Within PBE, HfTaFe4 in P63mc is found to have an average DOS within approximately ±0.4 eV of the Fermi level of 1.090 states/eV per atom, a spin polarization near the Fermi level of -9.62 % and a largest single-site spin moment (m_max) of 1.688 μB.